Simulation summary

DFT-r2SCAN predicts that Cs2PtHgCd (No. 71) has a ρ(300 K) for 8 nm × 8 nm wire from r2SCAN of 28.7 μΩ cm.